We ran HISS on Fᵢ in hexagonal gallium nitride (net spin 0 μB at charge +1 and 1 μB at charge 0) (remark: a lower electronic state was found; one charge is never the lowest (negative U); one vibration describes it poorly; such values missed their lab check) and found that its S_HR in charge state +1, from the geometry of charge state 0 is 72, its effective vibrational energy ħΩ of the charge +1 state along the +1/0 configuration coordinate is 27 meV and its effective vibrational energy ħΩ of the charge 0 state along the +1/0 configuration coordinate is 37 meV.
We ran LC-ωPBE-D3(BJ)/SMD//B3LYP-D4 on the wet-etch step in which aqueous H₂PO₄⁻ breaks the Si-O bond of the SiO₂ cluster model SiF₃-OSi(OH)₃ (3 further explicit waters, etchant at 1 mol/L, associative path) (remark: this method missed its lab check) and found that its reactant-complex free energy at 25 °C, referenced to the free reactants is -6.7 kJ/mol, its ΔG for forming the first intermediate, an adduct, from the separate reactants at 25 °C is -31.7 kJ/mol, its ΔG of TS2 vs. separated reactants (Si–O formation, 25 °C) is -6.5 kJ/mol, its G_rel of intermediate 2 (adduct, 25 °C, reference: reactants at infinite separation) is -20.4 kJ/mol, its free energy of adduct intermediate IM3 with respect to the isolated reactants at 25 °C is -14.1 kJ/mol and its fourth transition-state free energy with respect to infinitely separated reactants (hydrogen transfer, 25 °C) is -3.0 kJ/mol.
We ran DFT (r2SCAN) on Ge (Fd-3m) with Bi on 1.56% of the Ge sites (6.8×10²⁰ cm⁻³) (periodic array of neutral dopants, at the undoped r2SCAN lattice, no spin-orbit coupling, conduction band edge taken at L) (remark: not checked against measurements; the band edge that is followed isn't the host's outermost in this method) and found that its theoretical energy gap of the pure host crystal is 0.448 eV.
We ran PBEsol on HSE06 geometries on Moᵢ in m-hafnium oxide (charge +1, spin 1/2, about C1 symmetry, nucleus: O with 3 Hf at 2.12 to 2.21 Å and 1 Mo at 2.15 Å, 2.15 Å from the atom with the most spin) and found that its Fermi contact hyperfine coupling a_iso of ¹⁷O is -0.09 MHz, its anisotropic ¹⁷O hyperfine coupling constant b (A∥ = a + 2b) is -3.51 MHz, its oxygen-17 quadrupole coupling constant (QCC) is -2.59 MHz and its spin-up minus spin-down electron count in the atom's Voronoi cell is 0.028 electrons.
We ran rev-vdW-DF2 on hydrogen interstitial in the subsurface region of Ir(111) (the most weakly bound atom of an adsorbed layer of 15.5 H atoms/nm² (9 per cell), with the others left on the surface, most stable site up to 2.15 Å deep) (remark: this method missed its lab check on pure metals) and found that its E − E(H on surface) is 1.09 eV.
We ran r²SCAN+rVV10 on an m-Hf₀.₅Zr₀.₅O₂ (-111) slab in vacuum (P21/c, 3 cation layers) (Hf and Zr in alternate planes, bare) (remark: not checked against measurements) and found that its effective coordination number (ECoN) of cation layer 1, counted from the surface (average of the two surfaces) is 5.8 and its effective coordination number (ECoN) of cation layer 2, counted from the surface (average of the two surfaces) is 6.8.
We ran DFT (r2SCAN) on the Sn_Si–C_Si pair in alpha-quartz silica (charge 0) and found that its O Bader charge (one atom, 0.8 Å from the defect center) is -1.19 e, its O Bader charge (one atom, 1.9 Å from the defect center) is -1.39 e, its average Bader charge of 2 O atoms 2.5 Å from the defect center is -1.41 e, its O Bader charge (one atom, 2.6 Å from the defect center) is -1.38 e, its O Bader charge (one atom, 2.9 Å from the defect center) is -1.43 e and its O Bader charge (one atom, 3.0 Å from the defect center) is -1.44 e.
When SiH4 adsorbed on Ni-terminated δ-Ni2Si(100) (axes b < a < c) precovered with 1.9 (EtCp) per nm² (1.57 nm² cell) is calculated with RPBE//rev-vdW-DF2 (remark: the same calculation in rev-vdW-DF2 missed its lab check on clean surfaces; it may split as it lands; the clean surface's cell may differ in width), the change in adsorption energy relative to the clean surface (positive = weaker binding) is 0.57 eV.
When F adatom on Mo(110) already carrying 8.0 N atoms/nm² (1.12 nm² cell) is calculated with rev-vdW-DF2, the closest F(ads)–Mo(surf) contact is 2.11 angstrom.
When SiGe oxide etching by HF₂⁻(aq) (cluster Ge(OH)₂F-OSiH₃, Ge-O bond broken) (3 further explicit waters, etchant at 1 mol/L, an alternative to the lowest path found, associative path) is calculated with PBE0-D3(BJ)/SMD//B3LYP-D4 (remark: this method missed its lab check), the activation free energy at 25 °C (largest rise from the reactants or any earlier minimum) is 37.7 kJ/mol.
We ran PBEsol on r²SCAN+rVV10 geometries on the 8-formula-unit SrTiO₃ perovskite supercell with 4 La substituted for Sr and 4 Al for Ti (one quasi-random cell, stress-free, space group Cc, pseudocubic axes a ≤ b ≤ c) (remark: not checked against measurements) and found that its average Born effective charge of Sr along the a axis is 2.66 e, its mean Sr BEC along b is 2.67 e, its average c-axis Born charge of strontium is 2.67 e, its average Born effective charge of La along the a axis is 4.16 e, its mean La BEC along b is 4.31 e and its average c-axis Born charge of lanthanum is 4.31 e.
When a surface W atom (bonded to H and 10 W, and to C of the adsorbate; level with the adsorbate-free surface's top heavy atom; one of 2 alike) beside reacted ZnEt2 (split into C2H5Zn (on W) and C2H5 (on W)) on bare W(110) surface (coverage 0.88 per nm²) is calculated with r²SCAN+rVV10 (remark: other products may be lower), the W–H bond length is 2.14 angstrom, the min. W-W bond distance is 2.70 angstrom, the maximum W–W bond length is 3.15 angstrom and the W(surface)-C(adsorbate) bond distance is 2.45 angstrom.
We ran PBEsol ΔSCF on r²SCAN+rVV10 geometries on a surface Si atom (bonded to 3 Si, and to Cl of the adsorbate; 0.3 Å below the adsorbate-free surface's top heavy atom) beside the adsorbed product of the step MoO2Cl2 → MoO2Cl* + Cl* on clean Si(100)-p(2×2) with buckled dimers (coverage 0.85 per nm²) (remark: its lab check passed, but had no case like this; the product may have lower forms; less sure, as electrons probably drifted into a level that the hole pulls down) and found that its BE(Si 2p3/2) relative to E_vac of the surface prior to adsorption (single-line experimental calibration) is 105.16 eV and its ΔBE(Si 2p3/2) vs. the substrate peak is 0.82 eV.
When H/β-Si₃N₄(0001) (single adatom, clean surface) is calculated with r²SCAN+rVV10 (remark: the surface is metastable, as it has a lower form), the shortest distance to an N atom at the most stable adsorption site is 1.01 angstrom, the z_ad − z_top(clean) at the lowest-energy site is 0.53 angstrom, the Bader charge at the most stable site is 0.40 e and the magnitude of the adatom's Hirshfeld magnetic moment (spin only) at the lowest-energy site is 0.00 Bohr magnetons.
We ran DFT (r2SCAN) on Ce-doped tetragonal ZrO₂ (P42/nmc) with 3.12% of the cation sites substituted (stress-free, one quasi-random Zr31CeO64 cell) (remark: the same calculation in r2SCAN+rVV10 missed its lab check) and found that its average clamped static dielectric constant is 56.3, its lowest principal low-frequency permittivity at constant strain, electronic plus ionic is 18.6, its middle principal static relative permittivity at fixed strain is 74.5 and its largest eigenvalue of the static dielectric tensor at fixed strain is 75.9.
We ran G₀W₀@r²SCAN + r²SCAN relaxation energies on Ca_C in 4H-silicon carbide (#186) (on the 2b site with 4 Si neighbours at a mean 1.88 Å) (remark: the host's gap may be too narrow; not converged with the cell's size; not checked against measurements) and found that its (+/2+) double donor level above the valence band is 1.72 eV, its (0/+) donor level above the valence band is 2.21 eV and its acceptor ionization energy (−/0) is 2.58 eV.
When N-doped amorphous In-Zn-O (one N_O, In:Zn = 1:2) (at an O site originally bonded to Zn at 1.88 Å, Zn at 1.92 Å, Zn at 1.94 Å, Zn at 2.12 Å) is calculated with HSE06 (relaxed in HSE06) (remark: a learned potential made the glass; not checked against measurements, and a related check on crystals missed; the RPA puts such levels lower in energy; one site in one model), the (−/+) transition level below the conduction band is 0.42 eV.
When an m-ZrO₂ (111) slab in vacuum (P21/c, 8 cation layers) (with 4 H2O taken up on each face per 49 Å² cell) is calculated with one-shot HSE06 on r²SCAN+rVV10 orbitals and geometries (remark: not checked against measurements; sensitive to the arrangement of H; the k-mesh can miss a band edge), the bulk-referenced electron affinity (average of the two surfaces) is 1.83 eV.
We ran detailed balance with unit sticking on rev-vdW-DF2 on tmeda adsorbed on Co(0001) (tmeda: tetramethylethylenediamine) (remark: this method missed its lab check on binding energies) and found that its log10 k_des (s⁻¹) at 200 °C is 4.3, its log10 k_des (s⁻¹) at 300 °C is 6.9 and its log10 k_des (s⁻¹) at 400 °C is 8.6.
We ran RPBE//rev-vdW-DF2 on CCHCH₂CCCH₂CHC(a) → CCHCH₂CCCHCHC(a) + H(a) on the Rh(211) facet (remark: not checked against measurements) and found that its reaction energy relative to isolated adsorbed species, without coadsorbate interactions is -0.52 eV.
When the gas-phase reaction La(NiPr2)3 → La(NHiPr)(NiPr2)2 + propene is calculated with r²SCAN-D4//PBE0-D3(BJ) (remark: not checked against measurements), the ΔrH(298 K) is 81.2 kJ/mol.
We ran PBE0-D3(BJ)//ωB97X-D3(BJ) on the process TaCl₄(OH)(g) + e⁻ → TaCl₃(OH)(g) + Cl⁺(g) + 2e⁻ (remark: not checked against measurements) and found that its 0 K thermochemical threshold energy is 16.80 eV.
When the gas-phase dissociative ionization e⁻ + SnH3(SH) → SnH3⁺ + SH + 2 e⁻ is calculated with CCSD(T)//ωB97X-D3(BJ) (remark: not checked against measurements), the 0 K thermochemical threshold energy is 10.71 eV.
When an O atom (bonded to 3 In and 1 Zn; 3.73 Å from the defect) at interstitial H (charge -1; as a hydroxyl; nearest metals Zn at 2.5 Å, In at 2.6 Å, In at 2.6 Å, In at 3.0 Å and In at 3.3 Å) in amorphous In-Ga-Zn oxide (In:Ga:Zn = 10:1:1) is calculated with DFT (r2SCAN) (remark: such values missed their lab check; a learned potential made the glass; it may ionize in a larger cell; metals trap two of the electrons, and in HSE06 such forms are almost never as stable as charge +1), the nuclear quadrupole coupling constant C_Q of ¹⁷O is -0.88 MHz and the asymmetry η_Q of the quadrupole coupling tensor is 0.75.
When the aqueous cleavage of the Ge-O bond of Ge(OH)3-OGeH3 (a cluster model of GeO2) by F⁻ (3 further explicit waters, etchant at 1 mol/L, associative path) is calculated with PBE0-D3(BJ)/SMD//B3LYP-D4 (remark: this method missed its lab check), the free energy of the product complex with respect to the isolated reactants at 25 °C is 27.6 kJ/mol.
We ran harmonic transition-state theory on optB88-vdW//rev-vdW-DF2 on the H-elimination step cyclo[CCHCHCHCH]* → cyclo[CCCHCHCH]* + H* on a RhAl(110) slab with Al/Rh termination (remark: the same calculation in rev-vdW-DF2 missed its lab check on barriers) and found that its 200 °C forward rate constant, log10(k/s⁻¹) is 7.5, its 300 °C forward rate constant, log10(k/s⁻¹) is 8.5, its 400 °C forward rate constant, log10(k/s⁻¹) is 9.3 and its log10 of the reverse reaction rate per site in s⁻¹ at unit coverages and 300 °C is 6.1.
When the reaction Ru(acac)2(CO)* → Ru(acac)(CO)* + acac* on Al-terminated RuAl(100) (acac: acetylacetonate) is calculated with optB88-vdW//rev-vdW-DF2 (remark: this method puts whole depositions too far uphill), the reaction energy relative to isolated adsorbed species, without coadsorbate interactions is -0.17 eV.
When V_O in zircon-type hafnium silicate (charge -1, spin 1/2, about Cs symmetry) is calculated with r²SCAN on HSE06 geometries (remark: this charge is never the stable one), the net spin magnetization summed over all Hf sites is 0.63 electrons, the net spin magnetization summed over all O sites is 0.26 electrons and the net spin magnetization summed over all Si sites is 0.11 electrons.
When H at an interstitial site in amorphous In-Ga-Zn oxide (In:Ga:Zn = 1:1:2 at. ratio) (162-atom sample no. 5, Fermi level at the conduction band minimum, against ½H2) is calculated with HSE06 (relaxed in HSE06) (remark: a learned potential made the glass; the activation energy is too high, to judge by measurements), the combined formation (lowest) and long-range migration energy, E_f + E_b, in the +1 charge state is 0.29 eV.
When the reaction Mo(CO)6 → Mo(CO)5* + CO at a full inhibitor layer of ethanethiol (bound by EtSH + OH* → C2H5S* + H2O; 4.5 per nm²), less one molecule per cell, on amorphous Al₂O₃ with 7.2 OH per 100 Å² of surface (1.11 nm² cell, gas at 10 Pa) is calculated with transition-state theory on ωB97M-V//r²SCAN+rVV10 (remark: not checked against measurements; one patch of a glass that a learned potential made; the slab has a lower form; with estimated vibrations), the decadic logarithm of the rate coefficient in s⁻¹ for reaction out of the adsorbed state at 250 °C is -0.4.
When the Σ83 (992)[1-10] symmetric tilt grain boundary in bcc Ta is calculated with DFT (r2SCAN) (remark: this method missed its lab check; may depend on the cell's size), the grain boundary formation energy is 1.218 J/m^2 and the excess volume per unit interface area is 0.10 angstrom.
We ran CCSD(T)//ωB97X-D3(BJ) on gaseous GeH(CF3) (name: hydrido(trifluoromethyl)germanium) (remark: not checked against measurements) and found that its vertical ionization energy is 10.16 eV, its first adiabatic ionization energy is 9.57 eV, its electron affinity at the fixed neutral geometry is 1.62 eV, its EA_ad is 1.73 eV and its first VDE of the corresponding monoanion is 1.82 eV.